Calculated properties

HSE06 on r²SCAN geometries gives an O atom (bonded to 3 Ga; to 1 In and 2 Ga without the defect; 2.60 Å from the defect) at an O vacancy with two H 3.5 and 4.1 Å away (charge 0; as two H on metals; the missing O was bonded to 1 In and 2 Ga; the metals nearest to the vacant site are Ga at 2.0 Å, In at 2.0 Å, Ga at 2.3 Å, In at 3.0 Å and In at 3.5 Å) in amorphous In-Ga oxide (In:Ga = 1:2) (remark: such values missed their lab check; a learned potential made the glass) a ¹⁷O quadrupole coupling C_Q (eQV_zz/h) of 4.59 MHz.
ωB97M-V/SMD//B3LYP-D4 predicts that the aqueous cleavage of the Ga-As bond of Ga(OH)2(H2O)-AsH2 (a cluster model of GaAs) by acetic acid (3 further explicit waters, etchant at 1 mol/L, a path on which the metal first binds the new group) (remark: this method missed its lab check; the metal has fewer neighbors than in many solids, so may react far more easily than its film; the metal may hold too few waters; ωB97M-V's barriers on metals are below measured ones) has a Gibbs free energy barrier at 25 °C (largest rise from the reactants or any preceding minimum) of 77.5 kJ mol⁻¹ and a common logarithm of the transition-state theory (TST) rate per bond per second in 1 molar etchant at 25 °C of -0.8.
HISS gives a V_In centre in the near-interface region of Al2O3 on cation-terminated In0.5Ga0.5As(001) (3.3 Å into the In0.5Ga0.5As from interface 2, the lower cation-terminated (001) face of In0.5Ga0.5As against Al2O3, at a site bonded to 4 As) (remark: one site in one model; a metastable level in HSE06; includes a wider rearrangement of the stack; the defect moves or rebonds away from this site; the same calculation in HSE06 missed its lab check) a (0/-1) charge transition level above the VBM of In0.5Ga0.5As of 0.02 eV.
a mean-field microkinetic model on RPBE//rev-vdW-DF2 (worse than guessing on published processes) predicts that Ti(N(CH3)2)4/Si2Cl6/H2 thermal ALD of TiSi on the Si-terminated TiSi(210) surface (axes b < c < a) (doses: 10 Pa for 2 s then 100 Pa for 10 s then 100 Pa for 10 s, with 5 s purges) (remark: this model missed its lab check; growth from the precursor alone may be false; the model has no sink for the precursor's carbon, so any that stays limits growth; saturation is unsure, as dense layers rebuild the surface; no growth of TiSi; that may be false, as this functional puts deposition too far uphill) has a net Si deposition per ALD cycle at 400 °C of 0.00 atoms/nm² and a net Ti deposition per ALD cycle at 400 °C of 0.00 atoms/nm².
HSE06 gives Mn on Ga's site next to P on N's site in wurtzite GaN in P63mc (charge +2, spin 1, about C3v symmetry, nucleus: Ga with 4 N at 1.91 to 2.02 Å, 2.96 Å from the atom with the most spin, mean of 3 alike) (remark: the isotropic part lacks core polarization) an A_iso(⁶⁹Ga) of 30.4 MHz and a ⁶⁹Ga anisotropic hyperfine parameter b (A∥ = a + 2b) of 2.50 MHz.
PBEsol ΔSCF on HSE06 geometries predicts that an O atom (bonded to 1 Si at 1.61 Å and 1 Al at 1.75 Å with an angle of 118°; 2.4 Å from the defect's centre; 0.4 Å into the amorphous SiO2 from the interface) at an O vacancy with added H (charge -1; 1.4 Å into the amorphous Al2O3 from the interface) in a stack of a-Al2O3/a-SiO2 stack (remark: atoms' shifts narrowly missed their lab check; one small model of the interface; includes a wider rearrangement of the stack; includes this model's interface dipole) has a core-level shift (CLS) of O 1s from its mean binding energy inside the pristine (defect-free) amorphous Al2O3 of -0.21 eV, an O 1s core-level shift in the initial-state approximation, relative to the average for atoms inside the amorphous Al2O3 in the absence of the defect of -0.34 eV and a final-state term in ΔEB(O 1s), taking the interior mean of the defect-free amorphous Al2O3 as zero of 0.13 eV.
r²SCAN molecular dynamics predicts that the recoil ejection of Cl from the surface of Mo(110), with half a layer of O in threefold hollows (2×1), then modified (added Cl: 3.6 per nm²) (outward normal impulse on an outermost chlorine atom bound to the surface via 3 molybdenum neighbors, recoil energy 4.289 eV, one trajectory in a 1.12 nm² simulation cell at 0 K) has an E_kin,⊥ of the Cl atom at 10.69 fs of 3.61 eV, an E_kin,⊥ of the Cl atom at 23.83 fs of 2.47 eV, an E_kin,⊥ of the Cl atom at 40.06 fs of 1.54 eV, an E_kin,⊥ of the Cl atom at 58.06 fs of 1.00 eV and an E_kin,⊥ of the Cl atom at 82.06 fs of 0.71 eV.
r²SCAN+rVV10//rev-vdW-DF2 gives the *N2H4 + *I → *NH2NH + *HI step over N-terminated ε-phase TaN(10-11) (remark: the same calculation in rev-vdW-DF2 missed its lab check) a reaction barrier referenced to the separately adsorbed reactants of 1.72 eV.
RPBE + harmonic transition-state theory on rescaled r²SCAN geometries and vibrations gives an additional H atom in a-Ta75Si25 (mean of per-cell values, not corrected for tunneling) (remark: the same calculation in r2SCAN missed its lab check on diffusion barriers; for H in metallic glasses such barriers are mostly above the measured ones; a learned potential made the glass; may be off by several orders of magnitude) a log10 of the diffusion coefficient in m²/s at 25 °C of -16.3, a log10 of the diffusion coefficient in m²/s at 100 °C of -14.4 and a log10 of the diffusion coefficient in m²/s at 400 °C of -10.9.
HSE06 ΔSCF on r²SCAN+rVV10 geometries gives a surface Al atom (bonded to 3 N; 2.1 Å below the adsorbate-free surface's top heavy atom) beside intact adsorbed pyridine on AlN(0001), with three F for every four top Al atoms (coverage 1.00 per nm²) (remark: its lab check passed, but had no case like this; the slab has an unscreened polarization field; the slab's own field lowers the top's lines by roughly 0.55 eV against the substrate's; its calibration, in a metal, may not carry over; a bond of the surface opens) an Al 2p3/2 core-level binding energy (CLBE, from the surface's pre-adsorption vacuum level, aligned to one measured peak) of 80.65 eV.
ωB97M-V//ωB97X-D3(BJ) gives the gas-phase insertion SiH(N(CH3)2)3 + SiCl2 → CH3N(CH3)Si(N(CH3)2)(SiHCl2)N(CH3)CH3 a ΔH_rxn at 298 K of -133.7 kJ mol⁻¹, a reaction Gibbs energy ΔrG at 100 °C and 1 bar of -68.3 kJ mol⁻¹, a reaction Gibbs energy ΔrG at 200 °C and 1 bar of -49.9 kJ mol⁻¹, a reaction Gibbs energy ΔrG at 300 °C and 1 bar of -31.6 kJ mol⁻¹ and a reaction Gibbs energy ΔrG at 400 °C and 1 bar of -13.4 kJ mol⁻¹.
PBEsol ΔSCF on r²SCAN+rVV10 geometries predicts that a surface Zr atom (bonded to 7 O, and to O of the adsorbate; 1.2 Å below the adsorbate-free surface's top heavy atom) beside intact adsorbed RuCpEt(CO)2 on hydroxylated monoclinic ZrO2(-111), with 4.5 bridging OH per nm² (coverage 0.75 per nm²) (remark: its lab check passed, but had no case like this; less sure for a transition metal in a compound) has a Zr 3d5/2 relative binding energy (substrate line set to zero) of 0.47 eV.
RPBE//rev-vdW-DF2 predicts that the reaction Al(C2H5)2(Cp)* → Al(C2H5)2* + (Cp)* on Al/Ir-terminated IrAl(110) (remark: an adsorbate's ring lies on the surface, and has nearly left its metal) has a transition-state energy relative to the adsorbed reactant of 0.43 eV.
r²SCAN ΔSCF on r²SCAN+rVV10 geometries gives a surface F atom (bonded to Si of the adsorbate; level with the adsorbate-free surface's top heavy atom) beside reacted SiH3(NiPr2) (split into C6H16FNSi (with F from the slab, with no bond to the surface) and H (on Si)) on fluorine-passivated Si(100)-2×1 surface with a single F on every dimer atom (surface concentration Γ = 0.85 nm⁻²) (remark: its lab check passed, but had no case like this; other products may be lower) a F 1s core-level binding energy (CLBE, from the surface's pre-adsorption vacuum level, aligned to one measured peak) of 691.44 eV.
r2SCAN gives a (110)-oriented surface of CV in Fm-3m (V site 0.23 Å under the highest surface atom, optimized 1×1 slab, 16.1 Å thick, cut between layers with spacing d = 1.47 Å, V + C termination at both top and bottom) (remark: r2SCAN probably overstates the clean faces' magnetism; the slab has begun to turn into another phase) a vertical shift from the bulk lattice site (positive towards the vacuum) of -0.18 angstrom, an in-plane shift Δr∥ from the bulk lattice site of 0.00 angstrom, a net Bader charge of 1.43 e and a shortest vanadium-carbon distance of 1.926 angstrom.
binary-encounter-Bethe (BEB) theory on Hartree-Fock orbitals with an ωB97M-V threshold gives gaseous TaClBr (name: bromochlorotantalum) (remark: not checked against measurements; a ground state's spin is unsure) a total electron-impact ionization cross section Q_ion(8 eV) of 0.000302 Å², a total electron-impact ionization cross section Q_ion(10 eV) of 0.437 Å², a total electron-impact ionization cross section Q_ion(12 eV) of 1.05 Å² and a total electron-impact ionization cross section Q_ion(15 eV) of 3.03 Å².
HSE06 predicts that a complex of a lithium-for-gallium substitution and a nitrogen-for-oxygen substitution in monoclinic Ga2O3 (charge +1, spin 1, on the Ga site with 4 O at a mean 1.84 Å and the O site with 3 Ga at a mean 1.91 Å, about C1 symmetry, nucleus: Ga with 4 O at 1.80 to 1.99 Å, 2.74 Å from the atom with the most spin) (remark: the isotropic part lacks core polarization) has a ⁶⁹Ga A-tensor eigenvalue of least magnitude of 53.8 MHz, a ⁶⁹Ga A-tensor eigenvalue of intermediate magnitude of 54.3 MHz and a ⁶⁹Ga principal hyperfine coupling constant (largest in magnitude) of 74.9 MHz.
r²SCAN on r²SCAN+rVV10 geometries predicts that a Si atom (bonded to 2 N and 2 C) of intact adsorbed SiMe2(NMe2)2 on pristine tantalum (110) substrate (surface concentration Γ = 0.81 nm⁻²) (remark: at best metastable, as a reacted form is lower) has a ground-state q_Bader(Si) of 2.87 e, a Bader charge of Si with the core hole (hole charge included) of 2.21 e and a Bader electrons gained by the adsorbate upon core-hole creation (overestimates the charge transfer) of 0.51.
rev-vdW-DF2//r²SCAN+rVV10 gives the reaction OH(surface) + 1/2 Cl2(g) → Cl(surface) + 1/2 O2(g) + 1/2 H2(g) on hydroxylated α-Al2O3(1-102), with 4.1 terminal OH and 4.1 bridging OH per nm², after replacing 8.2 OH per nm² by Cl (simulation cell with a 1.22 nm² cross-section parallel to the surface) (remark: not checked against measurements; a rebuilt layer, which a real surface needn't reach; the starting surface has a lower form) an average reaction energy from zero to this coverage of 1.84 eV.
optB88-vdW//rev-vdW-DF2 predicts that SiH3SiH2 on Si-terminated Mo3Si(110) with 7.4 Br atoms per nm² preadsorbed (1.35 nm² of surface per periodic cell) (remark: the same calculation in rev-vdW-DF2 missed its lab check on clean surfaces; the layer rearranges into a higher form than its reference, and a lower one may exist; an adsorbed state may be short-lived) has a ΔEf [SiH4(g)/H2(g) reference] of 0.20 eV.
PBEsol + non-self-consistent spin-orbit coupling on rescaled r²SCAN geometries predicts that an unsupported (101) film with a thickness of 0.83 nm, made of IrSi in Pnma (12 atomic layers thick, terminated on each side by Ir 0.21 Å above the next Si plane before relaxation, current in the [10-1] direction at 300 K) (remark: not checked against measurements; functionals differ widely on its moments) has a ballistic conductance per unit width of 3.83 G₀/nm, a ballistic electrical conductance divided by cross-section area of 0.358 ×10¹⁵ S/m², a conductance per unit cross section relative to bulk in the ballistic limit of 1.36 and a σ/σ_bulk (same constant τ) of 1.14.
r2SCAN gives W diffusion along the Σ3 (112)[1-10] symmetric tilt grain boundary in fcc Rh (remark: this method missed its lab check) a relative stability of substitutional W (energy above the lowest-energy W state there) of 0.00 eV, an energy of the W–vacancy pair on the Rh lattice sites above the W ground-state configuration there of 1.45 eV and an excess energy of interstitial or interstitialcy W over the most favorable W state there of 2.76 eV.
LAK ΔSCF on r²SCAN geometries gives a Ti atom (bonded to 4 N at 1.94 to 2.14 Å and 1 O at 2.23 Å; 2.8 Å from the defect's centre; in the electrode's outer plane) at Al on N's site (2.0 Å into the amorphous SiO2 from the electrode's outer plane) in a stack of TiN(001)/a-SiO2/TiN(001) stack with 1.7 extra O atoms per nm² (remark: atoms' shifts narrowly missed their lab check; one small model of the interface; atoms move off their sites) a change in the same atom's Ti 2p binding energy on introducing the defect of -0.95 eV.
RPBE//rev-vdW-DF2 gives the reaction Ir(acac)(CO)2* → Ir(CO)2* + acac* on Ir(211) precovered with 5.5 H per nm² (1.82 nm² cell, acac: acetylacetonate) a TS energy vs. gas-phase reactant of -0.28 eV and a transition-state destabilization relative to the clean surface, both energies referenced to the gas (positive = less stable) of 1.77 eV.
rev-vdW-DF2 gives the elementary step CH2C(CH2)NCHCHN* + * → CH2C(CH2)N* + CHCHN* on Al-terminated NiAl(100) a stretched N-C bond length in the TS geometry (bond breaking) of 1.98 angstrom, a magnitude of the imaginary frequency at the transition state in the rigid-slab approximation of 404 cm-1, a net QTAIM charge on the adsorbate in the transition state of -3.78 e and a zero-point vibrational energy correction to the forward reaction barrier of -0.11 eV.
r²SCAN ΔSCF gives an In atom (with a share of the trapped electrons; neighbours O at 2.12, 2.19, 2.26, 2.36 and 2.52 Å; nearest metal In at 3.26 Å; 2.86 Å from the defect) at interstitial H (charge -1; as a hydroxyl; nearest metals In at 2.5 Å, In at 2.7 Å, In at 2.9 Å, In at 2.9 Å and In at 3.1 Å) in In2O3 with an amorphous structure (remark: not checked against measurements; a learned potential made the glass; the structure isn't a minimum in HSE06; it may ionize in a larger cell; metals trap two of the electrons, and in HSE06 such forms are almost never as stable as charge +1; without the cell's charged background, about 0.2 eV higher per unit of positive charge) an In 3d core-level binding energy shift relative to the In average in the defect-free film of -0.79 eV.
r²SCAN+rVV10 with HSE06 band edges predicts that nitrogen in an interstitial position in cristobalite-like GeSe2 in I-42d (remark: a lower state may be missing; such peaks were too low in GaN) has a luminescence band maximum for radiative capture of a hole by the defect with charge -1 of 0.55 eV.
LAK on r²SCAN geometries predicts that an O atom (bonded to 2 In and 2 Zn; 3.08 Å from the defect) at an O vacancy (charge 0; the missing O was bonded to 3 In; nearest metals In at 1.6 Å, In at 2.0 Å, In at 2.1 Å, Zn at 3.6 Å and Zn at 3.6 Å) in amorphous indium-zinc oxide (2:1 In:Zn) (remark: such values missed their lab check; a learned potential made the glass) has a ¹⁷O quadrupole coupling C_Q (eQV_zz/h) of -3.73 MHz.
harmonic transition-state theory on RPBE//rev-vdW-DF2 gives the elementary step CH2CH(CH2)O* + O* → CH2CH(CH)O* + OH* on Pt(111) a log10(kf/s⁻¹) at 200 °C, per site at unit coverages of -0.3, a log10(kf/s⁻¹) at 300 °C, per site at unit coverages of 2.0, a log10(kf/s⁻¹) at 400 °C, per site at unit coverages of 3.7 and a common logarithm of the rate constant of the back reaction in s⁻¹ per site, at 300 °C and unit coverages of 6.7.
r²SCAN on HSE06 geometries gives an oxygen–silicon divacancy in zircon-type O4SiZr (charge -1, spin 1/2, about C1 symmetry, nucleus: Zr with 8 O at 2.07 to 2.28 Å, 2.07 Å from the atom with the most spin) (remark: this charge is never the stable one; the isotropic part lacks core polarization; in a test radical the isotropic part was over 25% off the all-electron value) a ⁹¹Zr anisotropic hyperfine coupling constant b (A∥ = a + 2b) of -3.07 MHz.
G0W0@ωB97X-D3(BJ)//ωB97X-D3(BJ) gives gaseous Ni(OH)(iPr-amd) (name: (N,N'-diisopropylacetamidinato)(hydroxo)nickel) (remark: not checked against measurements) a binding energy of the occupied level numbered 19 from the HOMO, degenerate sets counted once of 12.4 eV, a binding energy of the occupied level numbered 20 from the HOMO, degenerate sets counted once of 12.4 eV, a binding energy of the occupied level numbered 21 from the HOMO, degenerate sets counted once of 12.5 eV, a binding energy of the occupied level numbered 22 from the HOMO, degenerate sets counted once of 12.6 eV, a binding energy of the occupied level numbered 23 from the HOMO, degenerate sets counted once of 12.7 eV and a binding energy of the occupied level numbered 24 from the HOMO, degenerate sets counted once of 12.9 eV.
HSE06 predicts that a complex of a nitrogen-for-oxygen substitution and a sodium-for-zinc substitution in OZn (charge -1, spin 1/2, about C3v symmetry, nucleus: Zn with 1 N at 1.93 Å and 3 O at 1.98 to 2.01 Å, 1.93 Å from the atom with the most spin, mean of 3 alike) (remark: the isotropic part lacks core polarization) has a ⁶⁷Zn isotropic hyperfine interaction A_iso of -27.5 MHz and a b(⁶⁷Zn) (hyperfine convention A∥ = a + 2b) of -2.15 MHz.